Computed values

According to HSE06, Li substituting for Mo in MoAl5 (R-3c) (1 in 8) has a substitution energy E$_{sub}$ of 2.27 eV.

At the r2SCANh level, As3 Hg2 Mg2 Rb1 (Pmmm) shows a calculated E$_{gap}$ of 0.58 eV.

According to PET-MAD-S 1.6 (machine-learned potential), Ag4 Al4 Ca1 Sr1 (Imma) has a bulk modulus of 62 GPa.

According to PET-OMat-S (machine-learned potential), a neutral silver monovacancy (VAg) (next to 5 Ag and 7 Pd) in Ag5 Pd7 (Pmm2) (supercell of 36 atoms, under palladium-rich conditions) has a formation enthalpy of 1.10 eV.